Formula & Theory & Result \\
\hline
WSe2 with 15% MoSe2, doped with 10^20.5 cm⁻³ Ta, grown at 1100 °C with anion share 0.6 and 10^−3 bar of hydrogen, annealed at 775 °C & our DFT code (r2SCAN) & log10 of the hole concentration in cm⁻³ 20.50; log₁₀ of the solubility C$_{sol}$ in cm⁻³ 21.02; supersaturation Δμ -0.343 eV \\
aluminum-doped 4H-SiC with a doping concentration of 10^20.2 cm⁻³, grown at 1800 °C and anion share 0.8 & VASP (PBEsol) & log10 of the hole concentration in cm⁻³ 19.77; supersaturation Δμ -0.111 eV \\
GaP doped to 10^19.22 cm⁻³ with beryllium, grown at 650 °C in 10^−1 bar of hydrogen with the anion chemical potential a fraction 0.57 of the way from the anion-poor to the anion-rich limit, and subsequently annealed at 550 °C & VASP (PBEsol with hybrid band edges) & log10 of the hole concentration in cm⁻³ 18.63; acceptor ionisation energy 0.0392 eV; log₁₀ of the solubility C$_{sol}$ in cm⁻³ 18.45; supersaturation Δμ 0.138 eV \\
BAs containing 10^19.51 Be atoms/cm³, grown at 800 °C and anion richness 1 (0 = anion-poor, 1 = anion-rich) & VASP (PBEsol with hybrid band edges) & log10 of the hole concentration in cm⁻³ 19.51; base-10 logarithm of the compensating charge per cubic centimeter 12.43; supersaturation Δμ 0.244 eV \\